Compound & Method & Remark & n-type Schottky barrier height [eV] & p-type Schottky barrier height [eV] \\
\hline
Si(100) with a C49-TiSi2 overlayer, with Zn segregation & r2SCAN with HSE06 band edges & this method failed its lab check & 0.43 & 0.69 \\